At the r2SCAN level, LuAuSn (F-43m, #216) shows an Au d-band centre (occupied states only) of -5.86 eV.